Q: What does PBE+D3(BJ) give for CuAu-ordered Ga2PAs in P-4m2?
A: The bulk modulus is 76 GPa.

Q: What does PBE+D3(BJ) give for ordered In$_{0.5}$Ga$_{0.5}$S in P$\bar{6}$m2, #187?
A: The bulk modulus is 32 GPa.

Task: estimate the PET-MAD-S 1.6 (machine-learned potential) result for Na$_3$F$_2$Cl in C2/m, #12.
Answer: bulk modulus 37 GPa

Q: What does SevenNet-l3i5 (machine-learned potential) give for HfZr2SiO8 in P2/m?
A: The bulk modulus is 218 GPa.

Q: What does r²SCAN+rVV10 give for SrAl$_2$HfO$_6$ in P4/mmm, #123?
A: The bulk modulus is 220 GPa.

Task: estimate the SevenNet-l3i5 (machine-learned potential) result for NaMn$_2$InSe$_4$ in I$\bar{4}$2m, #121.
Answer: bulk modulus 37 GPa

Task: estimate the PBEsol result for ordered Ge$_{0.75}$Si$_{0.25}$ in P$\bar{6}$m2, #187.
Answer: bulk modulus 76 GPa

Task: estimate the SevenNet-0 (machine-learned potential) result for Li$_2$SeO in P$\bar{6}$m2, #187 (remark: doubtful: it relaxed to a cell whose proportions differ from the given one's by over 8%).
Answer: bulk modulus 48 GPa

Task: estimate the LDA result for brucite MgH2O2 in P-3m1.
Answer: bulk modulus 73 GPa
When MgH2O2 (P-3m1) is measured, the bulk modulus is 39.6 GPa (brucite).

Q: What does SevenNet-0 (machine-learned potential) give for AgScF$_4$ in R$\bar{3}$m, #166?
A: The bulk modulus is 73 GPa.

Task: estimate the rVV10 result for simple cubic Ge.
Answer: bulk modulus 64 GPa
Experimentally, Ge (diamond, Fd-3m) has a bulk modulus of 77.2 GPa (298 K).

Q: What does PET-OMAD-S (machine-learned potential) give for SnSiC2 in P3m1?
A: The bulk modulus is 163 GPa.